Simulation summary

Compound & Symmetry & Functional & Mean Bader atomic volume of lanthanum [Å³] & Mean Bader atomic volume of indium [Å³] & Mean Bader atomic volume of aluminum [Å³] \\
\hline
LaInAl & Immm & DFT (r2SCAN) & 25.8 & 34.6 & 22.4 \\